Computed values

Formula	Space group	Case	Theory	Remark	Result
BaZnCl4	Pbcn	-	HSE12	-	computed minimum direct band gap 6.593 eV
CaAuP(11-20) surface	P63/mmc	film thickness 6.3 Å	AM05	doubtful: the gap is so narrow that the bands may be crossed or inverted	computed minimum direct band gap 0.089 eV
Hf2S3Se	Pm	freestanding sheet, N = 2 layers	HISS+SOC	-	computed minimum direct band gap 2.000 eV; directional harmonic mean hole mass ⟨1/mh*⟩⁻¹ 0.242 m_0
SnSSe	C2/c	freestanding sheet, thickness 1 layer	rVV10	-	computed minimum direct band gap 1.068 eV
MgCd4Te5(11-20) surface	R3m	film thickness 4.6 Å	HSE06	-	computed minimum direct band gap 2.897 eV
TaIrZn2	F-43m	-	HISS	-	computed minimum direct band gap 1.617 eV; directional harmonic mean hole mass ⟨1/mh*⟩⁻¹ 0.458 m_0
HfGeO4(100) surface	P-421m	film thickness 6.9 Å	HISS	-	computed minimum direct band gap 5.958 eV
Cs2CdGeTe4(100) surface	I-42m	film thickness 13.5 Å	HISS+SOC	-	computed minimum direct band gap 1.858 eV